Calculated properties

r2SCAN with a full core hole gives the O atom (of those within 4 Å) whose 1s level changes most at an O vacancy (charge +2) in amorphous oxide with a metal composition of In:Ga:Zn = 5:1:6 (remark: such values missed their lab check; a learned potential made the glass; some sites aren't minima in HSE06; some sites include a lasting rearrangement of the glass) a first-moment (centroid) shift ΔE of the O K-edge absorption versus the same atom in the defect-free host, mean for 28 sites of -0.10 eV, a lowest value over 28 sites of the oxygen K-edge X-ray absorption centroid shift, referenced to the same atom without the defect of -0.62 eV, an O K-edge absorption centroid shift relative to the same atom without the defect, maximum over 28 sites of 0.37 eV, a 1σ spread in the O K-edge centroid shift across 28 sites of 0.25 eV, a ⟨ΔE_centroid⟩ (O K-edge XAS, same atom with defect minus without, mean over the 3 sites bonded to 2 In and 1 Zn) of -0.17 eV and a ΔE_centroid(O K-edge), defect minus pristine at the same atom, mean of 3 sites bonded to 4 In of -0.04 eV.